With BSE on r2SCAN, we obtain for lithium borohydride (Pnma) a linear dichroism of the Li K edge of 16.800 Mb and a depth of the Li K edge's first peak under the conduction band by the Bethe-Salpeter equation of 2.3 eV.